Calculated properties

Within r2SCAN, tetragonal As2CoLaNi [P4/nmm, tetragonal] is found to have an E_hull of 44 meV atom⁻¹. The 197Au Mössbauer parameters of orthorhombic AuCaLaRh [Amm2, orthorhombic] was studied in r2SCAN, where its Au quadrupole splitting equals 1.71 mm/s, its Au-site Vzz equals 15.6 ×10²¹ V/m² and its electric field gradient asymmetry η at the gold nucleus equals 0.46. Within r2SCAN, Sr5In [Cmmm] is found to have an In-site Vzz of 8.43 ×10²¹ V/m², an electric field gradient asymmetry η at the indium nucleus of 0.39, an In quadrupolar coupling constant CQ (absolute value) of 157 MHz and a highest pure quadrupole resonance frequency of indium of 25.9 MHz. Within r2SCAN, a neutral titanium vacancy in B11 AgTi [P4/nmm, tetragonal] (Ti-rich regime) (remark: ends as Ag on Ti's site beside a vacancy of Ag) is found to have a change in total magnetization of 0.0 μ_B. Electron carriers in 15R-zinc sulfide [R3m, rhombohedral] was studied in r2SCAN with spin–orbit coupling, where its 900 K Seebeck coefficient when doped to 1e+18 carriers per cubic centimeter equals -433 μV/K. Within HSE06 with spin–orbit coupling, mobile holes (h⁺) in trigonal Sb2Sn2Te5 [P-3m1, trigonal] is found to have a 600 K Seebeck coefficient when doped to 1e+21 carriers per cubic centimeter of 63 μV/K. monoclinic Ba2InPd2 [C2/c, monoclinic] was studied in r2SCAN, where its CIE 1976 a* coordinate equals 4. cubic CaF6NaRb2 [Fm-3m, cubic] was studied in HSE06, where its highest F on-site moment magnitude within atom-centered spheres equals 0.17 μ_B. Within r2SCAN with spin–orbit coupling, tetragonal FeNb2Rh9 [P4/mmm, tetragonal] is found to have a magneto-crystalline anisotropy energy density K_MCA of -0.13 MJ/m³ and a magnetocrystalline anisotropy energy of -0.14 meV per magnetic atom. the GaSb/In0.625Al0.375P0.375Sb0.625 heterojunction grown on GaSb(001) was studied in HSE06 with spin–orbit coupling, where its conduction-band edge of In0.625Al0.375P0.375Sb0.625 above that of GaSb equals 0.041 eV. Within r2SCAN with HSE06 band edges, the SiO2–Si(001) interface, model with a dimer (remark: the glass was annealed by switching bonds; this method missed its lab check) is found to have a valence-band edge of Si above that of SiO2 of 3.46 eV and a CBM of SiO2 above the VBM of Si of 3.72 eV. Within r2SCAN with spin–orbit coupling, hexagonal C2SbV4Zn [P-6m2, hexagonal] is found to have a magneto-crystalline anisotropy energy density K_MCA of 0.0011 MJ/m³ and a magnetocrystalline anisotropy energy of 0.0002 meV per magnetic atom.